Calculated properties

With r2SCAN meta-GGA, we obtain for Nb$_4$SrO$_6$ in No. 123 a theoretical energy band gap of 0.00 eV.
With HSE06 hybrid DFT, we obtain for ScZnCsS$_3$ in No. 63 a theoretical energy band gap of 3.22 eV.